First-principles data

Task: estimate the SevenNet-l3i5 (machine-learned potential) result for MnPd2Pt in P4/mmm, No. 123 (remark: without LO-TO splitting).
Answer: highest phonon wavenumber at q = 0 (without LO–TO splitting) 223 cm⁻¹

Task: estimate the TM result for MgLa2HfO6 in R-3.
Answer: calculated electronic band gap 4.50 eV

Q: What does MACE-MPA-0 (machine-learned potential) give for In4NPSb2 in R3m, No. 160 ((0001) biaxial strain, ε = +3%)?
A: The E_strained − E_unstrained is 12.78 meV per atom and the average in-plane stress (tensile positive) is 2.408 GPa.

Q: What does PBEsol give for AgF2H in P6_3/mmc, No. 194 ((0001) biaxial strain, ε = +2.4%)?
A: The E_strained − E_unstrained is 0.675 meV per atom and the average in-plane stress (tensile positive) is 0.568 GPa.